Calculated properties

Q: What does DFT (PBEsol) give for the Co3WTi2Ge3(010) surface (Amm2) (5.2 Å thin film)?
A: The magnetic moment is 0.14 μB per atom.

Task: estimate the hybrid DFT (HSE06) result for a (110) film of Ni4CoFe5 (thickness ≈ 8 Å, indexed as {310} in the underlying tetragonal cell, Mn substituted for the outermost Fe) (remark: doubtful: the cells may be in different spin or electronic states, so their differences needn't come from the stated change).
Answer: work function 3.86 eV